DFT results

HfO2 (#29), Ti at the Hf position, net magnetization 1 μB (q = +1), 0 μB (q = 0) by DD-r²SCAN (remark: the same atoms are lower as another defect) -> mass-weighted displacement ΔQ between the charge states (+1/0) 3.33 amu^½ Å, largest displacement of an atom between the charge states (+1/0) 0.20 Å
c-Si, Pt at a substitutional site adjacent to Ga at a substitutional site, net magnetization 0 μB (q = +1), 1 μB (q = 0) by DD-r²SCAN -> mass-weighted displacement ΔQ between the charge states (+1/0) 2.42 amu^½ Å, largest displacement of an atom between the charge states (+1/0) 0.13 Å
4H-SiC (P63mc), Ga on Si's site, on the hexagonal site of Si, net spin 1 μB at charge 0 and 0 μB at charge -1 by HSE -> mass-weighted displacement ΔQ between the charge states (0/-1) 0.75 amu^½ Å, largest displacement of an atom between the charge states (0/-1) 0.06 Å